Calculated properties

formula	space group	system	theory	remark	defect formation enthalpy ΔHf [eV]
In2PAs	Pmm2, orthorhombic	neutral V_As defect (site 3 of 3), 24-atom supercell, referenced to the pure elements	GGA-PBEsol	doubtful: it includes the strain energy of another functional's geometry	2.6
Ga4Se3S	P3m1, trigonal	neutral V_Ga defect (site 4 of 4), 32-atom supercell, referenced to the pure elements	r²SCAN+D3(BJ)	-	2.9
silicon(IV) oxide (SiO2)	Imma, orthorhombic	neutral V_O defect (site 1 of 3), in the oxygen-rich limit, using a cell of 36 atoms	MACE-MPA-0 (machine-learned potential)	-	5.8
AgAl6	C2/m, monoclinic	neutral V_Ag defect, in the aluminum-rich limit, using a cell of 28 atoms	PET-MAD-S 1.6 (machine-learned potential)	-	0.7